Relaxed structures from a DFT study of interstitial O near the interface of amorphous HfO2 on amorphous Al2O3

They can include metastable forms and reference structures, such as a clean host or a free molecule. Learned potentials proposed many of the starting structures, and made any amorphous part.

A periodic cell (Al104Hf80O317, charge -1, net moment 1 μB), relaxed in HSE06:
501
Lattice="11 11 0 -11 11 0 0 0 23.3476" pbc="T T T"
Al 3.304 18.14 0.021
O 0.782 4.518 0.134
Hf 0.063 6.555 0.234
O 0.773 15.513 0.151
Hf 0.066 17.551 0.225
Hf 1.233 9.495 0.328
Hf 4.718 13.299 0.434
Hf 1.192 20.496 0.361
O -1.287 3.063 0.488
O 3.783 5.444 0.499
O -8.573 11.165 0.536
O 2.445 11.172 0.529
Hf -6.285 13.356 0.472
O -1.303 14.094 0.531
O 3.767 16.439 0.524
O -3.844 7.255 0.633
O 7.186 7.287 0.576
Hf -2.803 12.854 0.82
Hf 8.194 12.85 0.795
Hf -6.454 9.96 0.906
Hf 4.545 9.992 0.948
O 1.774 7.595 1.139
O -0.93 8.226 1.145
Hf -2.921 8.945 1.075
Hf 8.113 8.958 1.072
O -0.885 19.264 1.139
O 1.757 18.584 1.163
O -6.559 7.805 1.305
O 4.446 7.817 1.309
O -2.393 10.991 1.493
O 8.62 10.995 1.466
O -3.507 4.968 1.565
O -3.514 15.999 1.565
O 1.031 1.942 1.686
O 1.018 12.942 1.682
O -4.669 9.829 1.778
O 6.349 9.83 1.768
Hf -5.635 5.815 1.851
Hf 5.356 5.833 1.865
O -0.794 5.633 1.995
O -6.61 12.238 2.043
O 4.425 12.152 1.999
O -5.911 14.792 1.991
O 5.084 14.753 1.953
O -0.782 16.671 2.014
Hf 0.101 3.773 2.144
Hf 0.095 14.78 2.148
O 0.913 9.843 2.34
O 0.942 20.809 2.383
O -7.506 9.941 2.591
O 3.458 9.93 2.613
O -3.942 12.761 2.624
O 7.078 12.756 2.609
Hf -8.609 11.722 2.762
Hf 2.376 11.722 2.751
Hf 2.896 8.002 3.047
Hf 2.919 19.017 3.046
O 1.643 4.412 3.078
Hf -0.336 8.355 3.145
O 1.657 15.404 3.058
O -2.548 9.029 3.157
O 8.46 9.015 3.15
Hf -0.306 19.275 3.15
Hf -2.556 5.256 3.303
O 3.896 6.278 3.309
Hf -2.567 16.258 3.305
O 3.918 17.292 3.316
Hf -3.594 10.892 3.36
Hf 7.411 10.883 3.353
O -1.443 3.477 3.508
O -4.384 6.453 3.481
O -1.448 14.489 3.517
O -4.382 17.467 3.48
O 1.179 7.205 3.686
Hf -5.706 13.631 3.691
Hf 5.307 13.635 3.665
O 1.231 18.155 3.707
O 3.499 12.823 4.135
O -1.575 6.955 4.172
O -7.508 12.827 4.18
O -1.58 17.939 4.195
O -3.889 3.963 4.323
O -3.886 14.979 4.337
O -9.718 11.839 4.447
O 1.277 11.852 4.439
O -2.031 11.573 4.489
O 8.979 11.551 4.475
Hf 2.619 5.161 4.628
O -6.477 15.238 4.642
O 4.52 15.237 4.6
Hf 2.602 16.185 4.606
Hf -3.53 7.927 4.726
Hf 7.463 7.925 4.732
O 6.369 9.745 4.703
O -4.619 9.754 4.723
O -7.758 8.588 4.911
O 3.228 8.561 4.917
O -0.237 9.17 4.969
Hf 8.405 13.501 5.039
O -0.221 20.128 4.961
Hf -2.612 13.518 5.063
O -4.543 12.586 5.179
O 6.465 12.564 5.152
Hf -0.222 11.118 5.485
Hf 10.784 11.084 5.474
O 1.926 3.519 5.602
Hf -5.287 5.559 5.633
O 1.916 14.528 5.581
Hf -5.295 16.555 5.699
O -3.256 6.052 5.755
O -5.237 7.588 5.843
O -3.276 17.064 5.8
O 5.76 7.593 5.857
O 1.313 6.06 6.047
Hf -6.347 9.29 6.021
Hf 4.64 9.285 6.011
O -0.943 5.083 6.131
Hf -0.49 7.181 6.081
O -6.805 11.268 6.104
O 4.181 11.267 6.087
Hf -8.363 12.62 6.126
Hf 2.636 12.638 6.099
O 1.307 17.053 6.051
Hf -0.499 18.18 6.111
O -0.714 2.059 6.168
O -2.418 8.602 6.218
O 8.583 8.609 6.216
O -0.716 13.088 6.188
O -0.96 16.09 6.153
O 3.794 5.931 6.439
O 3.803 16.899 6.432
O -9.591 11.01 6.834
O 1.408 11.028 6.833
O -2.884 3.164 6.897
O -2.898 14.171 6.926
Hf 0.643 4.134 7.027
O 4.347 13.806 7.002
Hf 0.63 15.126 7.014
O -6.638 13.813 7.064
Hf -5.347 12.237 7.241
Hf 5.657 12.233 7.19
O 0.896 8.217 7.313
O 0.902 19.202 7.323
O -1.1 10.629 7.4
O 9.902 10.611 7.399
O -4.731 4.991 7.502
Hf -2.577 5.101 7.474
O -3.267 11.82 7.537
O 7.734 11.813 7.517
Hf -2.588 16.106 7.506
Hf -3.072 9.834 7.578
Hf 7.927 9.828 7.585
O -4.747 15.982 7.56
Hf 2.525 6.976 7.653
O -5.109 10.106 7.692
O 5.887 10.113 7.67
Hf 2.54 17.957 7.653
O 1.588 2.42 7.848
O -7.303 8.69 7.822
O 3.692 8.704 7.823
O 1.59 13.422 7.836
O -1.418 6.919 7.852
O -1.434 17.931 7.877
Hf -1.564 1.794 8.072
Hf -1.566 12.798 8.099
O -0.931 3.803 8.413
O 1.52 5.333 8.401
Hf 0.629 9.951 8.373
O -0.935 14.808 8.432
O 1.506 16.325 8.391
Hf 0.634 20.932 8.374
Hf 4.891 15.018 8.628
O -7.162 11.758 8.656
O 3.865 11.785 8.675
Hf -6.085 14.975 8.728
O 6.001 13.342 8.934
O -5.008 13.288 9.027
O 4.133 16.879 9.298
O -0.018 0.797 9.367
O 4.152 5.856 9.357
O -2.613 9.243 9.37
O 8.377 9.237 9.38
Hf -6.734 9.91 9.427
Hf 4.265 9.925 9.419
O -0.026 11.802 9.389
O -2.627 5.474 9.523
O -2.639 16.478 9.55
Hf -8.781 12.639 9.621
Hf 2.198 12.652 9.62
O 3.168 3.496 9.708
O 2.112 10.345 9.743
O 3.191 14.496 9.67
O -8.89 10.325 9.754
Hf -1.58 7.328 9.859
O 2.256 7.306 9.904
O -0.005 8.672 9.918
Hf -1.588 18.331 9.882
O 2.248 18.296 9.912
O -0.013 19.664 9.918
O -2.123 2.181 9.984
O -5.219 8.436 10.011
O 5.773 8.461 10.015
O -2.117 13.18 10.012
Hf 2.205 5.232 10.292
Hf 2.205 16.218 10.271
O 5.831 10.937 10.431
Hf -1.425 4.062 10.517
O -5.198 10.909 10.462
Hf -1.423 15.061 10.535
O 0.764 3.831 10.566
O 0.795 14.801 10.564
O 5.614 14.972 10.789
Hf -6.476 7.126 10.868
Hf 4.525 7.146 10.878
Hf 5.574 12.883 10.882
O -5.394 14.928 10.864
O -0.505 6.059 11.016
Hf -5.389 12.842 11.034
O -0.51 17.035 11.02
Hf -3.767 9.595 11.065
Hf 7.23 9.602 11.075
O -7.372 8.938 11.231
O 3.614 8.965 11.233
Hf -0.832 0.857 11.287
Hf -0.857 11.878 11.338
O -7.296 12.466 11.269
O 3.69 12.497 11.253
Hf 1.5 8.901 11.361
Hf 1.506 19.898 11.364
O -2.647 7.846 11.473
O -2.641 18.869 11.508
O 1.26 1.463 11.576
O 1.263 12.457 11.589
O -2.825 11.309 11.769
O 8.218 11.286 11.758
O -2.765 4.434 12.044
O 3.197 5.964 12.019
O -4.877 6.473 12.023
O 6.13 6.497 12.016
O -2.776 15.408 12.049
O 3.196 16.914 11.991
O -0.854 2.708 12.109
Al -4.496 4.733 12.061
O -0.04 10.123 12.102
O -0.83 13.74 12.129
Al -4.498 15.755 12.088
O -0.072 21.11 12.081
Al 0.844 3.196 12.219
Al 0.873 14.188 12.231
Al -8.297 12.227 12.742
Al 2.714 12.211 12.734
O 6.443 13.078 12.702
Al -0.27 6.277 12.77
O 1.1 7.452 12.82
Al -0.276 17.258 12.772
O 1.083 18.431 12.809
O -4.653 13.001 12.886
Al -3.524 7.301 12.96
O -4.147 9.059 12.981
O 6.819 9.088 12.999
Al -3.53 18.315 12.988
O 0.596 4.777 13.114
O -8.917 10.398 13.103
O 0.652 15.781 13.113
O 2.101 10.469 13.223
O 2.216 2.94 13.33
Al 8.099 12.326 13.324
Al -2.986 12.306 13.392
O 2.221 13.898 13.378
O -1.949 6.332 13.566
Al 2.751 6.615 13.64
O 4.228 11.649 13.647
O -1.942 17.316 13.563
Al 2.685 17.552 13.6
O -1.205 11.746 13.65
O 9.8 11.727 13.669
O -6.894 11.659 13.759
Al 0.307 21.65 13.84
O -4.421 4.587 13.855
O -7.527 8.122 13.938
Al 0.302 10.67 13.877
O -4.405 15.672 13.866
Al -2.634 4.533 13.967
O 3.517 8.22 14.007
Al -2.638 15.531 13.981
Al -7.519 9.943 14.185
Al 5.61 12.536 14.201
O -2.379 2.799 14.286
Al 3.553 10.034 14.267
O -2.403 13.796 14.306
O 4.376 5.917 14.495
O 7.006 11.465 14.518
O 4.346 16.824 14.474
O -3.966 11.372 14.577
Al -5.491 12.406 14.556
Al 1.504 4.071 14.668
O -4.264 7.294 14.728
Al -4.189 9.62 14.664
Al 6.83 9.696 14.668
Al 1.495 15.071 14.691
O 0.878 1.18 14.813
O 6.753 7.339 14.758
Al -0.78 2.106 14.887
O 0.831 12.19 14.905
Al -0.817 13.102 14.908
Al -6.153 7.497 14.975
Al 4.88 7.572 15.034
O 1.945 5.821 15.058
O -5.9 9.413 15.146
Al 5.383 15.601 15.126
O 1.926 16.819 15.077
O -0.213 9.624 15.199
Al -5.588 15.673 15.157
O -0.202 20.63 15.191
O -0.185 3.795 15.344
O 5.168 9.52 15.292
O -0.195 14.796 15.34
O 5.225 13.802 15.391
O -5.752 13.949 15.459
O -2.795 9.128 15.646
O 8.227 9.188 15.622
O -8.177 10.548 15.725
O -2.581 5.19 15.801
O 3.064 10.821 15.785
O -2.572 16.201 15.815
Al -2.792 7.266 15.872
Al -2.788 18.31 15.903
O 2.366 3.134 15.952
Al -8.776 12.251 15.977
Al 2.169 12.34 16.045
O 2.383 14.188 15.996
O -1.016 7.057 16.198
O -1.015 18.08 16.204
Al 9.333 10.419 16.341
O -5.946 11.754 16.33
O -1.397 12.194 16.316
O 9.663 12.216 16.312
Al -0.758 5.175 16.433
Al -1.749 10.402 16.383
Al -0.77 16.17 16.441
Al 0.028 8.457 16.495
Al 0.063 19.459 16.488
O -6.688 7.344 16.663
O 4.303 7.409 16.697
Al 2.255 6.255 16.788
Al -6.729 10.206 16.798
Al 2.253 17.246 16.805
O 5.837 15.882 16.878
O -5.11 16.039 16.887
Al 4.364 10.317 16.995
O 1.603 7.918 17.134
Al -5.525 13.243 17.22
Al 5.522 13.424 17.162
O 1.621 18.911 17.152
O 0.735 5.475 17.337
O 5.305 11.751 17.318
Al -3.385 15.641 17.331
Al -3.384 4.717 17.35
O -3.782 13.845 17.364
O 7.264 13.881 17.371
O 0.714 16.489 17.352
O -3.637 7.121 17.468
O -3.61 18.227 17.506
O -0.664 9.701 17.629
O -3.015 10.987 17.642
O 8.034 10.995 17.604
Al -2.505 12.659 17.576
Al 8.526 12.674 17.552
O -0.627 20.71 17.616
Al 2.587 3.349 17.718
O -8.4 12.489 17.681
O 2.487 12.549 17.749
O 3.191 5.184 17.847
Al 5.636 7.636 17.807
Al -5.359 7.671 17.773
O -5.436 9.406 17.781
Al 2.542 14.385 17.782
O -1.398 15.345 17.943
O 3.183 16.184 17.894
O -1.385 4.414 17.963
O 5.559 9.361 18.028
O -7.951 10.033 18.188
O 2.981 10.069 18.194
Al 4.903 5.009 18.405
O -6.605 14.21 18.371
O 4.407 14.185 18.411
Al 4.891 16.019 18.442
O -5.45 11.865 18.484
Al 2.132 8.655 18.658
Al 6.911 10.258 18.701
Al -4.27 10.385 18.71
Al 2.147 19.654 18.674
O 1.227 3.478 18.916
Al 0.227 4.963 19.002
O 1.186 14.541 18.959
Al 0.161 16.035 19.031
O -1.851 2.078 19.12
O -3.367 5.156 19.097
O -5.659 6.628 19.149
O -1.869 13.037 19.147
O -3.354 16.136 19.064
O 5.321 6.6 19.167
Al -0.289 10.375 19.228
Al -8.193 11.485 19.21
Al 2.701 11.505 19.243
Al -0.258 21.384 19.215
Al -3.054 7.033 19.291
Al -2.964 17.982 19.262
O -3.59 8.892 19.482
O 7.701 8.888 19.521
O -10.052 11.604 19.511
O -1.248 17.868 19.503
Al -2.16 3.869 19.584
O -1.359 7.08 19.567
O 0.873 11.636 19.554
Al -2.17 14.834 19.584
O 0.715 9 19.661
O 0.7 19.98 19.653
O 1.086 6.254 19.936
O 3.061 7.915 19.929
O 1.135 17.245 19.955
O 3.065 18.921 19.957
O 6.737 11.441 20.09
Al 1.085 2.254 20.184
Al 1.028 13.304 20.205
O -5.619 15.445 20.238
O -8.169 12.966 20.251
O 2.779 12.988 20.283
Al -6.984 14.227 20.344
O 5.355 15.473 20.251
Al 0.003 7.587 20.448
O -1.513 10.757 20.405
O 9.512 10.824 20.376
O -4.19 11.328 20.359
Al 3.995 14.224 20.369
Al 0.031 18.553 20.44
O -0.694 4.237 20.53
O 3.809 10.643 20.523
Al 8.297 12.302 20.517
O -0.718 15.215 20.548
O -7.174 10.614 20.564
Al -2.675 12.278 20.581
Al 2.681 6.313 20.747
Al 2.7 17.306 20.779
O -3.135 14.043 20.873
O 7.866 14.062 20.858
Al -5.265 6.117 20.978
Al 5.739 6.098 20.951
O -3.758 7.046 21.037
O -3.721 17.994 20.982
O 2.993 4.537 21.08
Al 4.005 8.885 21.121
O 2.995 15.529 21.119
Al 7.274 8.729 21.215
Al -3.807 8.801 21.224
Al -7.025 8.879 21.178
Al 5.307 11.318 21.239
Al -5.721 11.347 21.321
O -5.915 13.277 21.422
O 5.097 13.265 21.397
O 5.686 9.384 21.534
Al -4.592 14.5 21.637
Al 6.407 14.507 21.629
O -6.683 6.958 21.714
O 4.34 6.976 21.694
O -5.387 9.361 21.754
O 0.536 2.407 21.885
O 0.51 13.418 21.917
Al -1.411 10.619 22.146
Al 9.573 10.653 22.119
O 0.107 8.108 22.17
O 0.083 19.076 22.15
Al -0.584 3.868 22.333
O 8.505 12.031 22.296
O -2.393 12.056 22.346
O -4.585 5.111 22.391
O 1.958 6.35 22.399
O -2.614 9.344 22.436
O 8.423 9.336 22.42
Al -0.607 14.865 22.355
O -4.589 16.112 22.386
O 1.945 17.337 22.422
O -1.534 5.538 22.711
O -1.539 16.533 22.719
O -7.912 8.951 22.79
O 3.15 8.973 22.766
Al 2.529 4.574 22.864
O -10.906 10.958 22.899
O 0.121 10.952 22.894
Al 2.522 15.559 22.891
O 5.184 11.413 23.015
O -5.839 11.468 23.082
O -8.152 13.819 23.221
O 2.85 13.803 23.23
Al 1.383 1.564 23.291
Al -3.204 5.741 23.312
Al 3.336 7.154 23.34
Al 1.372 12.557 23.29
O -4.346 13.738 23.301
O 6.644 13.734 23.285
Al -3.21 16.743 23.306

A periodic cell (Al104Hf80O317, charge -2), relaxed in HSE06:
501
Lattice="11 11 0 -11 11 0 0 0 23.3476" pbc="T T T"
Al 3.361 7.175 0
Al 3.312 18.098 0.033
O 0.809 4.53 0.139
Al -3.124 5.688 0.087
O 0.786 15.519 0.135
Hf 0.109 17.559 0.214
Hf 0.087 6.565 0.258
Hf 1.268 9.514 0.326
Hf 4.715 13.26 0.395
Hf 1.223 20.5 0.387
O -1.244 3.056 0.491
O 3.809 5.464 0.498
O -8.55 11.174 0.526
O 2.46 11.197 0.527
Hf -6.26 13.444 0.497
O -1.291 14.115 0.535
O 3.764 16.397 0.515
O 7.214 7.325 0.576
O -3.777 7.2 0.747
Hf -6.361 9.922 0.729
Hf -2.764 12.844 0.829
Hf 8.225 12.855 0.828
Hf 4.574 9.998 0.986
O -0.918 8.236 1.144
Hf -2.919 8.936 1.077
Hf 8.169 8.977 1.096
O -0.834 19.282 1.147
O 1.803 7.616 1.152
O 1.764 18.542 1.181
O -6.53 7.741 1.292
O 4.471 7.828 1.327
O -2.358 10.988 1.524
O 8.65 11 1.505
O -3.446 4.888 1.648
O -3.461 16.046 1.587
O 1.074 1.937 1.718
O -4.645 9.857 1.749
O 1.014 12.955 1.661
Hf -5.604 5.785 1.826
O 6.38 9.83 1.788
Hf 5.389 5.876 1.874
O 5.091 14.722 1.936
O -0.76 5.634 2.008
O 4.45 12.124 1.985
O -5.857 14.855 2.017
O -0.701 16.738 2.038
O -6.591 12.345 2.069
Hf 0.124 14.798 2.138
Hf 0.129 3.773 2.152
O 0.905 9.886 2.33
O 1.037 20.734 2.428
O -7.415 9.934 2.47
O 3.445 9.93 2.631
O -3.911 12.774 2.635
Hf 2.378 11.734 2.734
O 7.126 12.756 2.655
Hf -8.538 11.688 2.755
Hf -7.995 8.04 2.998
O 1.671 4.433 3.075
Hf 2.903 8.001 3.065
Hf -0.336 8.402 3.141
O 1.691 15.373 3.052
Hf -0.207 19.143 3.141
O -2.546 9.032 3.161
O 8.476 8.991 3.163
O 3.915 6.285 3.322
Hf -2.55 16.263 3.342
O 3.973 17.292 3.321
Hf -2.527 5.246 3.382
Hf -3.587 10.895 3.351
Hf 7.429 10.87 3.369
O -1.412 3.46 3.525
O -4.373 6.434 3.492
O -1.424 14.508 3.512
O -4.374 17.475 3.505
O 1.169 7.249 3.691
Hf -5.696 13.632 3.691
Hf 5.324 13.639 3.656
O 1.36 18.077 3.727
O 3.516 12.819 4.118
O -1.551 6.98 4.17
O -7.485 12.809 4.207
O -1.544 17.923 4.218
O -3.882 3.941 4.349
O -3.866 14.99 4.344
O -9.679 11.79 4.447
O 1.278 11.885 4.419
O 9.002 11.507 4.492
O -2.028 11.577 4.487
Hf 2.652 5.141 4.637
O 4.523 15.232 4.586
Hf 2.597 16.237 4.581
Hf -3.518 7.93 4.719
Hf 7.488 7.931 4.745
O 6.384 9.738 4.718
O -4.598 9.759 4.736
O -6.46 15.232 4.66
O 3.244 8.55 4.937
O -7.705 8.652 4.853
O -0.163 20.06 4.942
O -0.239 9.197 4.972
Hf 8.426 13.464 5.029
Hf -2.605 13.518 5.056
O 6.477 12.543 5.164
O -4.542 12.598 5.18
Hf 10.818 11.028 5.459
Hf -0.212 11.142 5.471
O 1.937 3.503 5.596
Hf -5.277 5.557 5.59
O 1.926 14.56 5.576
O -3.228 6.027 5.707
Hf -5.278 16.565 5.699
O -3.255 17.065 5.802
O -5.215 7.584 5.851
O 5.787 7.601 5.884
O 1.336 6.054 6.033
Hf -6.328 9.284 6.034
Hf 4.657 9.291 6.016
O -0.698 2.022 6.149
O -0.922 5.078 6.096
Hf -0.464 7.184 6.06
O -6.794 11.258 6.12
O 4.183 11.272 6.093
Hf -8.362 12.598 6.126
Hf 2.647 12.665 6.073
O 1.315 17.066 6.083
O -2.414 8.581 6.225
O 8.614 8.614 6.223
O -0.713 13.102 6.174
O -0.95 16.101 6.171
Hf -0.496 18.191 6.151
O 3.815 5.931 6.439
O 3.812 16.903 6.433
O -9.582 10.986 6.847
O 1.416 11.05 6.813
O -2.856 3.152 6.882
O -2.893 14.174 6.917
Hf 0.66 4.139 7.017
O 4.347 13.811 6.985
Hf 0.644 15.14 7.017
O -6.638 13.806 7.07
Hf -5.343 12.235 7.239
Hf 5.668 12.243 7.182
O 0.921 8.225 7.28
Hf -2.561 5.094 7.445
O -1.099 10.629 7.382
O 9.918 10.594 7.396
O 0.911 19.194 7.364
O -4.717 4.994 7.467
O -3.263 11.821 7.509
O 7.752 11.811 7.534
Hf -2.581 16.101 7.516
Hf 2.539 6.983 7.64
Hf -3.07 9.836 7.564
Hf 7.941 9.828 7.597
O -4.737 15.98 7.557
O -5.101 10.108 7.708
O 5.899 10.124 7.674
Hf 2.56 17.94 7.68
O 1.578 2.415 7.841
O -1.386 6.902 7.834
O -7.308 8.69 7.827
O 3.713 8.704 7.823
O 1.596 13.433 7.823
O -1.448 17.938 7.905
Hf -1.537 1.791 8.053
Hf -1.564 12.796 8.084
Hf 0.639 9.956 8.342
O -0.918 3.814 8.391
O 1.545 5.333 8.386
O -0.936 14.805 8.432
O 1.488 16.338 8.426
Hf 0.634 20.925 8.398
Hf 4.886 15.05 8.594
O -7.18 11.749 8.661
O 3.89 11.806 8.687
Hf -6.08 14.973 8.724
O 6.009 13.379 8.908
O -5.008 13.278 9.026
O 4.104 16.894 9.293
O -0.014 0.797 9.367
O 4.171 5.865 9.351
O -2.645 9.233 9.364
O 8.394 9.248 9.394
Hf 4.283 9.936 9.408
O -0.033 11.797 9.362
O -2.634 5.482 9.49
Hf -6.763 9.908 9.45
Hf -8.786 12.651 9.618
Hf 2.195 12.658 9.605
O -2.647 16.466 9.561
O 3.165 3.507 9.687
O 2.123 10.351 9.706
O 3.193 14.509 9.66
Hf -1.594 7.337 9.838
O -8.896 10.314 9.786
O 2.248 7.307 9.872
O -0.012 8.672 9.867
Hf -1.588 18.319 9.911
O -0.012 19.649 9.945
O -2.108 2.199 9.964
O -5.27 8.428 10.025
O 5.803 8.477 10.011
O -2.141 13.162 9.98
O 2.268 18.299 9.974
Hf 2.222 5.248 10.285
Hf 2.188 16.204 10.3
O 5.833 10.958 10.438
Hf -1.42 4.088 10.495
O -5.235 10.894 10.484
Hf -1.442 15.029 10.53
O 0.768 3.858 10.55
O 0.791 14.766 10.557
O 5.609 15.014 10.748
Hf 5.551 12.911 10.843
Hf -6.532 7.133 10.898
Hf 4.558 7.151 10.868
O -5.412 14.93 10.852
O -0.527 6.078 11.004
Hf -5.394 12.839 11.034
O -0.508 17.003 11.022
Hf -3.799 9.567 11.068
Hf 7.238 9.622 11.081
O 3.626 8.961 11.196
O 3.675 12.521 11.238
Hf -0.855 0.895 11.278
O -7.392 8.945 11.313
Hf 1.51 8.892 11.315
Hf -0.878 11.824 11.309
O -7.312 12.495 11.253
Hf 1.475 19.911 11.409
O -2.665 7.83 11.47
O -2.624 18.888 11.535
O 1.245 1.487 11.572
O 1.249 12.423 11.551
O -2.857 11.29 11.734
O 8.194 11.331 11.747
O -2.764 4.47 12.014
Al -4.483 4.775 12.003
O 3.231 5.981 12.006
O -4.903 6.508 12.04
O 6.153 6.502 12.012
O -0.037 10.091 12.044
O -2.806 15.35 12.033
O -0.864 2.751 12.09
O -0.864 13.672 12.098
Al -4.515 15.749 12.08
O 3.166 16.902 12.058
O -0.11 21.144 12.083
Al 0.84 3.22 12.203
Al 0.831 14.122 12.21
O 1.136 7.441 12.744
Al 2.703 12.172 12.697
Al -8.3 12.268 12.732
O 6.403 13.143 12.667
Al -0.268 6.308 12.757
Al -0.302 17.208 12.786
O 1.04 18.407 12.826
O -4.665 13.006 12.874
Al -3.526 7.309 12.993
O -4.12 9.057 13.009
O 6.808 9.105 12.995
Al -3.516 18.314 13.01
O 0.583 4.8 13.087
O -8.962 10.426 13.1
O 0.583 15.697 13.105
O 2.111 10.467 13.17
O 2.208 2.979 13.317
Al 8.064 12.399 13.292
Al -3.022 12.257 13.37
O 2.163 13.819 13.378
O -1.966 17.248 13.534
O -1.945 6.332 13.578
Al 2.772 6.661 13.622
O -1.238 11.639 13.631
O 4.216 11.653 13.622
O 9.767 11.806 13.645
O -6.915 11.674 13.729
Al 2.619 17.566 13.666
O -4.428 4.671 13.805
Al -10.727 10.74 13.825
Al 0.306 10.56 13.852
O -4.435 15.67 13.857
Al -2.638 4.593 13.96
O 3.553 8.255 13.986
Al -2.674 15.481 13.956
O -7.657 8.124 14.118
Al -7.572 9.97 14.181
Al 5.567 12.581 14.168
O -2.427 2.865 14.263
Al 3.537 10.051 14.263
O -2.417 13.736 14.283
O 4.369 5.977 14.512
O 6.979 11.546 14.48
Al 1.446 4.141 14.641
Al 6.81 9.79 14.632
O -4.012 11.358 14.558
Al -5.532 12.449 14.584
O 4.249 16.882 14.588
Al -4.23 9.617 14.692
Al 1.447 14.97 14.651
O 0.833 1.274 14.798
O -4.265 7.342 14.8
O 6.791 7.369 14.774
Al -0.829 2.186 14.872
Al -0.892 12.907 14.925
O 1.911 5.886 15.018
Al 4.909 7.623 15.043
O 0.056 9.291 14.963
O 0.747 12.048 14.978
Al 5.348 15.621 15.02
Al -6.177 7.54 15.113
O -5.966 9.42 15.107
Al -5.631 15.692 15.147
O 1.716 16.76 15.062
O -0.237 20.784 15.201
O -0.263 3.888 15.314
O 5.179 9.584 15.288
O 5.164 13.862 15.319
O -0.191 14.568 15.324
O -5.867 14.001 15.448
O 8.184 9.331 15.608
O -8.229 10.629 15.701
O -2.869 9.181 15.784
O 3.051 10.821 15.781
O -2.585 16.081 15.812
O 2.271 3.221 15.941
O -2.648 5.228 15.899
Al -8.806 12.341 15.948
Al -2.855 7.307 16.03
O 2.337 14.148 15.986
Al -2.787 18.502 15.95
Al 2.109 12.294 16.066
O -1.072 18.31 16.153
O -1.086 7.08 16.315
Al 9.311 10.53 16.335
O -5.941 11.799 16.251
O 9.587 12.325 16.299
O -1.621 12.125 16.35
Al -0.812 5.203 16.497
Al -0.015 8.502 16.456
Al -0.977 15.64 16.458
Al 0.007 19.61 16.485
Al 2.173 6.309 16.746
O 4.367 7.536 16.71
Al -6.747 10.307 16.726
Al -2.143 10.466 16.736
O 5.763 15.912 16.752
Al 1.644 17.178 16.767
O -6.349 7.332 16.889
O -5.115 16.104 16.862
Al 4.384 10.37 16.991
O 1.562 7.948 17.146
Al 5.386 13.563 17.149
O 1.522 18.901 17.165
O 0.736 5.463 17.332
O 5.174 11.889 17.275
Al -3.495 15.473 17.292
Al -3.544 4.682 17.357
Al -5.751 13.12 17.384
O 7.162 13.907 17.35
Al 8.429 12.718 17.544
O 0.212 16.422 17.455
O -3.588 18.35 17.538
O -5.385 9.618 17.587
O -0.736 9.789 17.583
O 7.991 11.04 17.591
O -8.307 12.582 17.621
O -4.06 13.753 17.554
O 2.875 16.301 17.641
O -0.622 20.866 17.626
Al 2.573 3.453 17.683
O -3.584 7.232 17.695
Al -2.518 12.856 17.685
O -1.761 14.625 17.675
O 3.178 5.303 17.778
Al 5.674 7.747 17.832
O 2.38 12.55 17.768
Al 2.519 14.377 17.783
Al 4.559 16.753 17.767
O -3.218 11.168 17.948
O -1.278 4.395 18.046
O 5.608 9.471 18.076
O -7.916 10.035 18.139
Al -5.172 8.01 18.203
O 3.013 10.095 18.2
Al 4.873 5.126 18.345
O -6.687 14.36 18.402
O 4.283 14.367 18.364
Al 2.153 8.681 18.637
Al 2.181 19.68 18.671
Al 7.009 10.255 18.769
O -5.977 11.931 18.806
Al -4.657 10.657 18.867
O -3.134 16.159 18.934
O 1.334 3.499 18.987
Al 0.279 4.932 19.02
O 1.165 14.622 18.982
O -1.927 2.08 19.108
O -3.325 5.057 19.09
Al -7.867 11.552 19.13
O -5.745 6.557 19.184
O 5.331 6.671 19.158
Al -0.296 10.412 19.226
Al 0.198 16.151 19.242
Al -2.865 17.988 19.23
Al -0.168 21.494 19.218
Al 2.724 11.522 19.259
O -1.809 12.928 19.31
Al -2.97 6.779 19.367
O -9.909 11.644 19.466
Al -2.096 3.824 19.609
O 7.85 8.915 19.556
O -4.414 9.009 19.634
O 0.723 9.037 19.609
O 0.887 11.643 19.621
Al -2.176 14.734 19.579
O -1.143 17.827 19.559
O 0.727 20.035 19.628
O -1.394 7.266 19.662
O 1.069 6.289 19.94
O 3.053 7.95 19.942
O 1.245 17.358 19.93
O -7.871 7.98 19.963
O 6.795 11.451 20.12
Al 1.244 2.218 20.215
O 2.839 13.045 20.234
Al 1.087 13.326 20.197
O -5.524 15.52 20.199
O -8.019 12.953 20.311
Al -6.943 14.342 20.299
Al 4.112 14.289 20.283
O -1.554 10.617 20.411
O 9.61 10.908 20.408
Al 0.037 7.659 20.468
O 3.82 10.659 20.545
O -0.753 15.27 20.517
O 5.517 15.368 20.46
Al 0.1 18.64 20.458
O -0.651 4.266 20.553
O -7.08 10.545 20.644
O -4.249 11.386 20.557
Al 8.332 12.32 20.575
Al -2.692 12.215 20.663
Al 2.673 6.358 20.751
Al 2.801 17.341 20.781
Al 5.754 6.152 20.939
O -3.123 14.053 20.914
O -3.675 17.985 20.926
O -3.003 3.082 20.992
Al -5.26 6.027 20.991
O -3.778 7.041 20.958
O 3.025 4.598 21.069
Al 4.031 8.908 21.123
O 3.031 15.554 21.06
Al 7.334 8.716 21.223
Al 5.334 11.335 21.238
Al -5.861 11.688 21.246
Al -3.966 8.782 21.325
Al -6.962 8.862 21.254
O 5.123 13.209 21.412
O 5.734 9.372 21.471
O -5.937 13.495 21.514
O -6.667 6.918 21.722
O 4.355 7.009 21.695
Al 6.467 14.507 21.7
Al -4.544 14.589 21.682
O 0.599 2.405 21.883
O 0.516 13.463 21.89
Al -1.384 10.534 22.144
Al 9.616 10.656 22.14
O 0.154 8.168 22.188
O -5.433 9.148 22.218
O 0.129 19.116 22.162
Al -0.548 3.865 22.334
O 1.97 6.377 22.409
O -2.646 9.301 22.433
O 8.482 9.321 22.426
O -2.307 12.017 22.386
O 8.507 11.992 22.351
Al -0.611 14.878 22.361
O -4.578 16.185 22.423
O 1.957 17.326 22.397
O -4.509 5.141 22.517
O -1.493 5.552 22.734
O -1.519 16.545 22.723
O -7.955 8.9 22.802
O 3.19 8.991 22.783
Al 2.542 15.541 22.838
Al 2.551 4.599 22.865
O 0.155 10.959 22.864
O -10.887 10.967 22.953
O 5.217 11.366 23.022
O -5.897 11.566 23.024
O 2.847 13.791 23.195
O -8.138 13.856 23.248
Al 1.417 1.577 23.316
Al 1.368 12.565 23.268
O 6.654 13.704 23.334
O -4.29 13.768 23.325
Al -3.176 16.779 23.332
